Computed values

r²SCAN predicts that the (001) surface plane of IrBi2 (C2/m) (11.7 Å film) has a density of electronic states g(E) within roughly 0.2 eV on either side of the Fermi level of 0.397 states/eV per atom.